DFT results

- scandium metaphosphate (ScP$_3$O$_9$) in Cc, No. 9: r²SCAN shifted to the HSE06 gap onset of direct absorption at 1 per μm 7.45 eV, computed onset above band gap 0.11 eV, onset of direct absorption at 10 per μm 7.58 eV, direct absorption at 589 nm 0.00 per μm, efficiency of an ideal solar cell 0.5 μm thick by direct absorption 0.0 %